We ran r²SCAN on a regular Si-O bond near the interface of SiO2 on Si(001) (0.7 Å into the amorphous SiO2 from interface 1, total charge 0, reaction: among the atoms of Si-O + H2, a step that breaks H-H and forms Si-H and O-H) (remark: one path at one site in one model; a more direct path may be much lower; not checked against measurements) and found that its activation energy of the forward reaction is 2.29 eV and its energy of the transition state relative to the final state is 0.58 eV.
We ran HSE06 on r²SCAN+rVV10 geometries on Mg-doped rutile TiO2 with 1 Mg replacing Ti and 1 O vacancy per 8 formula units (lowest arrangement found, (101) film clamped to the lattice of MoO2, space group P1) (remark: not checked against measurements; for one orientation of the dopants) and found that its computed energy band gap is 3.85 eV.
We ran r²SCAN on Nb2Te3 (C2/m) (r2SCAN structure, axes b < c < a) (remark: without dispersion, so weakly bound layers or chains may lie too far apart) and found that its average Fermi velocity is 2.36 ×10⁵ m/s.
When *CH3CH2OH → *CH2CH2OH + *H on Ir(111) predosed with fluorine to 11.6 atoms nm⁻² (1.03 nm² cell) is calculated with harmonic transition-state theory on RPBE//rev-vdW-DF2 (remark: any barrier to entering the layer is left out), the log₁₀ of the reaction probability per gas-surface collision at 300 °C, without blocking by the layer is -4.2.
When aqueous [Fe(CH3N5)2(OH)2(H2O)2]⁺ (distorted octahedral, sextet, ligand bound by 2 ring N, protonated at ring N ×2; ligand, in any protonation state: 5-aminotetrazolate) is calculated with B3LYP-D4/C-PCM with no outer waters, the harmonic wavenumber of the highest-frequency mode is 3820 1/cm.
When the aqueous-phase deprotonation [Al(C2H5NO2)(OH)(H2O)4]²⁺ → [Al(C2H4NO2)(OH)(H2O)3]⁺ + H⁺ + H2O (ligand, in any protonation state: glycinate) is calculated with DLPNO-CCSD(T)/CBS//B3LYP-D4 plus ωB97M-V/SMD solvation with no outer waters and a literature proton hydration energy (remark: the same calculation in ωB97M-V/SMD missed its lab check; the method's mean absolute error on like measurements is 4.4 log units), the acid ionization constant (pK_a) at 25 °C is -0.5.
When B incorporated on the Ga sublattice next to F incorporated on the N sublattice in GaN (charge 0, C3v symmetry, local vibrational mode: the 2nd highest of 5, 2-fold degenerate) is calculated with HSE06 at r²SCAN's lattice (remark: may lie within the host's longitudinal optical band), the mode frequency (harmonic) is 800 1/cm.
We ran DD-PBE0 on HSE06 geometries on a vacancy of C next to a vacancy of Si in 4H-SiC (P63mc) (4H polytype, charge +1, spin 3/2, on the hexagonal site of C and the hexagonal site of Si, about C3v symmetry, nucleus: Si with 3 C at 1.86 to 1.87 Å, 3.27 Å from the atom with the most spin, mean of 3 alike) (remark: a state with opposed spins is lower; not HSE06's ground state) and found that its net spin within the atom's Voronoi cell is 0.013 electrons.
We ran harmonic transition-state theory on r²SCAN+rVV10//rev-vdW-DF2 on the reaction Ti(CH3CH(CH3)O)4* → Ti(CH3CH(CH3)O)3(CH3C(CH3)O)* + H* on Al-terminated Al3Ti(110) precovered with 5.9 CH3 per nm² (1.87 nm² cell) (remark: the same calculation in rev-vdW-DF2 missed its lab check on clean surfaces' barriers; the barrier may be too low, as DFT didn't follow the whole path; may be too fast, as any rise to the separated fragments isn't counted) and found that its log₁₀ of the reaction probability per gas-surface collision at 300 °C, without blocking by the layer is -16.2.
When an O atom (bonded to 1 In, 1 Ga and 1 Zn; 3.91 Å from the defect) at interstitial H (charge +1; as a hydroxyl; nearest metals Zn at 2.4 Å, Ga at 2.5 Å, Zn at 2.7 Å, Zn at 3.3 Å and Zn at 3.3 Å) in low-density non-crystalline InGaZnO4 (mass density 4.75 g/cm³) is calculated with r²SCAN (remark: such values missed their lab check; a learned potential made the glass; includes a lasting rearrangement of the glass), the ¹⁷O QCC (C_Q) is 6.18 MHz and the η_Q is 0.33.
We ran HSE06 on r²SCAN+rVV10 geometries on a polar o-phase (Pca21) ZrO2 (111) film with 3 layers of metal ions and vacuum on both sides (polar axis c, with 4 × (O replaced by 2 F) on each face per 46 Å² cell) (remark: not checked against measurements) and found that its parent bulk phase energy with the monoclinic (P21/c) bulk set to zero is 62.7 meV per cation.
We ran B2GP-PLYP-D3(BJ)//ωB97X-D3(BJ) on H-atom loss on electron ionization of gaseous SiH2(CO) (products: SiH(CO)⁺ + H + 2 e⁻) (remark: not checked against measurements) and found that its thermodynamic threshold energy at 0 K is 10.94 eV.
We ran PBEsol ΔSCF on r²SCAN+rVV10 geometries on a surface N atom (bonded to 2 H, and to C of the adsorbate; donating an H bond to N; 0.9 Å above the adsorbate-free surface's top heavy atom) beside reacted CO (turned into CH2NO (with NH2 from the slab, on Si)) on Si(100)-(2×1), with one NH2 and one H on each dimer, and every NH2 on the same side of the row (coverage 0.85 per nm²) (remark: other products may be lower) and found that its binding energy E_b of the nitrogen 1s level with respect to the vacuum level of the surface without adsorbates (calibrated to one measured line) is 403.51 eV.
We ran r²SCAN+rVV10 on In-doped tetragonal (P42/nmc) HfO2 with In on 6.25% of cation sites and compensating vacancies on 1.56% of O sites (clamped to the polar phase's (001) plane at -2% biaxial strain, in its own lowest orientation, one quasi-random Hf30In2O63 cell) (remark: the tetragonal cell is distorted, and is tetragonal only on average) and found that its V/N_cation is 32.41 Å3 and its average biaxial film stress σ_f (compressive negative) is -8.7 GPa.
When gaseous Mo(C2Me2)(CO)4 (name: (2-butyne)tetracarbonylmolybdenum) is calculated with binary-encounter-Bethe (BEB) theory on Hartree-Fock orbitals with an ωB97M-V threshold (remark: not checked against measurements; Hartree-Fock's electronic state may differ from DFT's), the total electron-impact ionization cross section at 8 eV is 0.136 Å², the total electron-impact ionization cross section at 10 eV is 0.753 Å², the total electron-impact ionization cross section at 12 eV is 1.87 Å², the total electron-impact ionization cross section at 15 eV is 3.65 Å², the total electron-impact ionization cross section at 20 eV is 7.62 Å² and the total electron-impact ionization cross section at 30 eV is 15.2 Å².
When wurtzite-structure Al0.75Sc0.25N with 6.25% cation-site occupancy by silicon and 2.08% charge-compensating metal-site vacancies ((0001) film at -2% biaxial strain, one quasi-random Al32Sc12Si3N48 cell) is calculated with r²SCAN+rVV10, the V/N_cation is 21.82 Å3, the c/a lattice parameter ratio is 1.615, the mean wurtzite internal parameter u is 0.3847 and the average biaxial film stress σ_f (compressive negative) is -7.6 GPa.